compound, space group, system, functional, remark, result
"free-standing HfO₂ slab (parent phase: monoclinic P21/c, orientation: (111), cation layers: 5)", -, "NH₃ adsorbed on both faces, 1 per 49 Å² on each", r2SCAN+rVV10, not checked against measurements, "Δd_1,2/d_bulk (cation layers counted from the surface, average of both surfaces) 0.0 %; Δd_2,3/d_bulk (cation layers counted from the surface, average of both surfaces) 0.3 %"
tetragonal (P42/nmc) ZrO₂ co-doped with 6.25 at.% Si and 6.25 at.% Sn (cation basis), -, "0 GPa, Zr₂₈Si₂Sn₂O₆₄ quasirandom supercell, single configuration", r2SCAN, "not checked against measurements; the tetragonal cell is distorted, and is tetragonal only on average", calculated E_gap (counting any defect levels) 4.16 eV
one N atom replacing one O atom in amorphous In-Ga-Zn oxide (In:Ga:Zn atomic ratio 2:1:1), -, "site: O, original bonds: O–Ga 1.83 Å, O–Ga 1.84 Å, O–Zn 2.03 Å", HSE06, "a learned potential made the glass; not checked against measurements, and a related check on crystals missed; a single hole may be bound too weakly; one site in one model", Ec − ε(+1/0) 0.66 eV; Ec − ε(0/-1) 0.89 eV; ε(+1/0) − Ev 1.81 eV; ε(0/-1) − Ev 1.58 eV
PH₃* on Rh(211), -, -, detailed balance with unit sticking on r2SCAN+rVV10//rev-vdW-DF2, the same calculation in rev-vdW-DF2 missed its lab check on binding energies; the slab's lower magnetic state isn't used, lg(k_des/s⁻¹) at T = 200 °C -4.4; lg(k_des/s⁻¹) at T = 300 °C -1.0; lg(k_des/s⁻¹) at T = 400 °C 1.4
surface dissociation step AlH₂I* + * → AlHI* + H* on Al/Co-terminated CoAl(110), -, -, harmonic transition-state theory on rev-vdW-DF2, this method missed its lab check on barriers, "log10 of the forward rate constant in s⁻¹ at 200 °C 13.0; log10 of the forward rate constant in s⁻¹ at 300 °C 13.0; log10 of the forward rate constant in s⁻¹ at 400 °C 13.0; log10 of the reverse rate constant in s⁻¹ at 300 °C, per site at unit coverages 11.6; log10 γ at 300 °C, γ = reaction probability per gas-surface collision 0.0"
amorphous Si₃N₄ with 4.3×10¹⁴ cm⁻² NH₂ and 4.3×10¹⁴ cm⁻² NH, -, "HfCl4 adsorbed on a full inhibitor layer of HCOOH (bound by HCOOH + NH2* → CHO2* + NH3; 4.3 per nm²), less one molecule per cell,, at a gas pressure of 10 Pa, in a 1.16 nm² simulation cell", transition-state theory on ωB97M-V//r2SCAN+rVV10, not checked against measurements; one patch of a glass that a learned potential made; the slab has a lower form; with estimated vibrations, "log10 of the equilibrium fractional coverage by the intact molecule at 250 °C, ignoring reactions 0.0"
Si₂N₂O, Cmc2₁, "Ge_Si, charge -1, spin 1/2, about C1 symmetry, nucleus: N with 2 Si at 1.70 Å and 1 Ge at 1.93 Å, 1.93 Å from the atom with the most spin", HSE06, this charge is never the stable one, atomic p spin population ρp (PAW sphere) 0.010 electrons
clean Si(001)-2×1, -, "band of the rock of AsH2 bonded to Si (one mode per cell) at the reacting site after the step AsH3(g) → AsH2* + H* (at the two atoms of one dimer (bare Si and bare Si)), 2.4 nm² cell", PBEsol, the product may have lower forms, harmonic vibrational frequency 606 1/cm
monolayer puckered SnS (free-standing) containing In_Sn, -, -, r2SCAN+rVV10+SOC, such values missed their lab check, "ε(+1/-1) − Ev 0.77 eV; Ec − ε(+1/-1) 1.01 eV; Fermi-level position of the +1/-1 charge-state transition, with the vacuum level as zero -4.19 eV"
gaseous PtI, -, name: platinum monoiodide, binary-encounter-Bethe (BEB) theory on Hartree-Fock orbitals with an ωB97M-V threshold, not checked against measurements; its ionization threshold is unsure; Hartree-Fock's electronic state may differ from DFT's, total ionisation cross section σ_ion for 70 eV electrons 12.0 Å²; total ionisation cross section σ_ion for 100 eV electrons 11.3 Å²; total ionisation cross section σ_ion for 200 eV electrons 8.63 Å²; total ionisation cross section σ_ion for 500 eV electrons 4.97 Å²; total ionisation cross section σ_ion for 1000 eV electrons 2.99 Å²
"initially bare Ru(0001), after adsorbing 5.3 Cl per nm²", -, 0.76 nm² cell, r2SCAN+rVV10, this method missed its lab check on level shifts, "φ 4.97 eV; modification-induced work function change, ΔΦ -0.11 eV"
a-InGaO (In:Ga = 1:1), -, "In atom (bonded to 4 O; 3.37 Å from the defect) at interstitial H (charge -1; as H on metal; nearest metals In at 1.8 Å, Ga at 2.3 Å, Ga at 2.9 Å, In at 3.0 Å and Ga at 3.2 Å)", r2SCAN, "such values missed their lab check, which had only other elements; a learned potential made the glass; usually not the lowest form at this charge", ¹¹⁵In quadrupole coupling C_Q (eQV_zz/h) -334 MHz; quadrupolar asymmetry parameter ηQ 0.67
"aluminum-doped HfO₂, monoclinic P21/c polymorph, 6.25% cation-site substitution, 1.56% of O sites vacant as compensation", -, "epitaxial constraint: polar phase (111), biaxial strain -2%, orientation of lowest energy for this phase, 1 SQS, Hf₃₀Al₂O₆₃", PBEsol, not checked against measurements; the monoclinic phase is strongly distorted, shortest pseudocubic lattice parameter 5.003 Å; intermediate pseudocubic lattice parameter 5.135 Å; pseudocubic long-axis length 5.310 Å
"monoclinic (P21/c) Hf0.5Zr0.5O2 with La on 6.25% of the cation sites, Ti on 3.12% of the cation sites and compensating vacancies on 1.56% of the O sites", -, "stress-free, one quasi-random Zr15Hf14La2TiO63 cell", HSE06 on r2SCAN+rVV10 geometries, not checked against measurements, energy above the polar orthorhombic phase (Pca2_1) -46.4 meV per formula unit
"metal–ferroelectric–metal stack (P4mm KNbO₃ (001) film, TiN (001) electrodes, short-circuited)", -, "17 cation planes thick, ending in NbO2, rock-salt TiN strained to fit the film, abrupt single-domain model", r2SCAN+rVV10, "the same calculation in HSE06 missed its lab check; the electrode is strained by up to 6.0%; sensitive to the k-mesh; carriers spilled into the film in r2SCAN+rVV10, so barriers and fields reflect a pinned band edge, not the interface", conduction-band offset from the electrode Fermi level (P away from the interface) -0.35 eV; EC − EF at the interface that the polarisation points towards -0.37 eV; hole barrier height for polarization directed away from the interface 2.33 eV; hole Schottky barrier height with polarization pointing toward the interface 2.35 eV
the gas-phase dissociative electron attachment e⁻ + IrCp(PMe3) → Ir(PMe3)⁻ + Cp, -, -, PBE0-D3(BJ)//ωB97X-D3(BJ), not checked against measurements; a ground state's spin is unsure, thermodynamic energy threshold E_thr at 0 K 3.11 eV
the gas-phase reaction TeCl → Te + Cl, -, -, a collision-limit estimate on ωB97M-V//PBE0-D3(BJ), not checked against measurements; spin-orbit coupling is treated only roughly, "maximum possible log10 k∞ at 200 °C, k∞ in s⁻¹ -14.1; maximum possible log10 k∞ at 300 °C, k∞ in s⁻¹ -9.1; maximum possible log10 k∞ at 400 °C, k∞ in s⁻¹ -5.5"
Nb substituting for one Si atom at a depth of 0.6 Å in Co/Si-terminated CoSi(100), -, -, r2SCAN+rVV10 on rescaled rev-vdW-DF2 geometries, the same calculation in rev-vdW-DF2 missed its lab check on pure metals; the slab may have a lower magnetic state, segregation energy relative to the equivalent site 4.4 Å below the surface (negative if this site is favored) -0.67 eV
SiI₂CH₃* → CH₃* + SiI₂* on Cu(111), -, -, r2SCAN+rVV10//rev-vdW-DF2, not checked against measurements, ΔE_rxn (species adsorbed separately) -0.12 eV
Au, Fm3̄m, "freestanding NW (wire axis ∥ [110], D = 0.55 nm), 4 atoms in one repeat length", r2SCAN, -, average bond length change upon relaxation from the ideal cut -1.4 %; maximum internuclear distance across the wire 3.4 Å
"tetragonal (P42/nmc) phase of Hf₀.₅Zr₀.₅O₂ doped with La on 6.25% of cation sites, with 1.56% of the O sites vacant for charge compensation", -, "epitaxial constraint: polar phase (111), biaxial strain +1%, orientation of lowest energy for this phase, 1 SQS, Hf₁₅Zr₁₅La₂O₆₃", PBEsol, "not checked against measurements; the tetragonal cell is distorted, and is tetragonal only on average", tr(ε∞)/3 5.27
a-GaZnO (Ga:Zn = 5:1), -, "O atom (bonded to 3 Ga at 1.86 to 1.87 Å), quenched, defect-free, sample ID 2", LAK on r2SCAN geometries, such values missed their lab check; a learned potential made the glass, C_Q(¹⁷O) 5.22 MHz
delta-Ni₃Sb, -, "upper face (011), I parallel to the (011) plane and ⊥ [100], single grain, diffuse surfaces (p = 0), lattice parameters with a less than b", r2SCAN + a Boltzmann size-effect model, not checked against measurements; its bulk resistivity comes from a calculation that missed its lab check, 295 K resistivity of a 5 nm-thick film 22.4 μΩ cm; 295 K resistivity of a 10 nm-thick film 18.0 μΩ cm; 295 K resistivity of a 20 nm-thick film 15.7 μΩ cm
low-density a-InGaZnO₄ (ρ = 5.53 g/cm³), -, "Ga atom (with a share of the trapped electrons; neighbours O at 1.85, 1.87 and 1.90 Å; nearest metal In at 2.65 Å; 1.79 Å from the defect) at an O vacancy (charge 0; the missing O was bonded to 3 In and 1 Ga; nearest metals In at 1.7 Å, Ga at 1.8 Å, In at 2.4 Å, In at 2.6 Å and Zn at 3.3 Å)", LAK ΔSCF on r2SCAN geometries, not checked against measurements; a learned potential made the glass, XPS chemical shift ΔEb of the Ga 2p level relative to its mean in the defect-free film -0.69 eV